Calculations on the initial uptake of tetrakis(dimethylamido)hafnium after the inhibitor thiophene (100 Pa; a layer with a one-molecule gap in each cell wherever it stays) on W(110) (clean) vs. a-HfO$_2$ (6.7 OH nm⁻²) (precursor at 10 Pa) with transition-state theory on optB88-vdW//r2SCAN+rVV10 (no better than guessing on published processes) (remark: r2SCAN+rVV10 missed its lab check on sticking probabilities; first steps on ideal surfaces, not a film's selectivity; one patch of a glass that a learned potential made; this approach missed its lab check on selectivity; uptake on W(110) is rough) yield a log10 of the uptake rate ratio of W(110) to HfO$_2$ at 150 °C of -4.3, a log10 of the uptake rate ratio of W(110) to HfO$_2$ at 250 °C of -5.5 and a log10 of the uptake rate ratio of W(110) to HfO$_2$ at 350 °C of -6.3.